DFT results

gas-phase ion-pair production with cation rearrangement (e⁻ + SiH₂(NiPr₂) → SiH₂⁻ + NiPr₂⁺ + e⁻); PBE0-D3(BJ)//ωB97X-D3(BJ) (remark: not checked against measurements); reaction threshold energy from thermochemistry at 0 K 6.94 eV
dissociative electron attachment to gas-phase YCl₃(CO) yielding Cl⁻ and YCl₂(CO); r²SCAN-D4//ωB97X-D3(BJ) (remark: not checked against measurements); reaction threshold energy from thermochemistry at 0 K 1.28 eV
the gas-phase dissociative electron attachment e⁻ + IrFCl2 → IrFCl⁻ + Cl; r²SCAN-D4//ωB97X-D3(BJ) (remark: not checked against measurements); reaction threshold energy from thermochemistry at 0 K 0.09 eV
gas-phase ion-pair process e⁻ + Fe(NO)₂ → Fe(NO)⁺ + NO⁻ + e⁻; PBE0-D3(BJ)//ωB97X-D3(BJ) (remark: not checked against measurements); reaction threshold energy from thermochemistry at 0 K 9.49 eV
dissociative electron attachment to gas-phase PHBr₂ yielding H⁻ and PBr₂; ωB97M-V//ωB97X-D3(BJ) (remark: not checked against measurements); reaction threshold energy from thermochemistry at 0 K 2.30 eV
gas-phase dissociative ionization e⁻ + GaMe2(acac) → GaMe2⁺ + acac + 2 e⁻, acac: acetylacetonato; B2GP-PLYP-D3(BJ)//ωB97X-D3(BJ) (remark: not checked against measurements); reaction threshold energy from thermochemistry at 0 K 10.74 eV
gas-phase dissociative ionization e⁻ + NEtMe → CH3NCHCH3 + H⁺ + 2 e⁻, parent molecule: ethylmethylaminyl radical; CCSD(T)//ωB97X-D3(BJ) (remark: not checked against measurements); reaction threshold energy from thermochemistry at 0 K 14.82 eV
gas-phase dissociative electron attachment e⁻ + SnH2(iPr) → SnH(iPr)⁻ + H; r²SCAN-D4//ωB97X-D3(BJ) (remark: not checked against measurements); reaction threshold energy from thermochemistry at 0 K 0.93 eV
gas-phase dissociative electron attachment e⁻ + Cu(acac)(C2H4) → Cu(C2H4)⁻ (as loosely held pieces) + acac, acac: acetylacetonato; B2GP-PLYP-D3(BJ)//ωB97X-D3(BJ) (remark: not checked against measurements); reaction threshold energy from thermochemistry at 0 K 4.06 eV
gas-phase dissociative electron attachment e⁻ + GeCl2(OMe) → GeCl(OMe)⁻ + Cl; PBE0-D3(BJ)//ωB97X-D3(BJ) (remark: not checked against measurements); reaction threshold energy from thermochemistry at 0 K 1.10 eV
gas-phase dissociative ionization e⁻ + SnCl(NMe2) → SnCl⁺ + NMe2 + 2 e⁻; B2GP-PLYP-D3(BJ)//ωB97X-D3(BJ) (remark: not checked against measurements); reaction threshold energy from thermochemistry at 0 K 9.99 eV
gas-phase dissociative ionization e⁻ + Hf(OMe)4(PH3) → Hf(OMe)4⁺ + PH3 + 2 e⁻; ωB97M-V//ωB97X-D3(BJ) (remark: not checked against measurements); reaction threshold energy from thermochemistry at 0 K 9.21 eV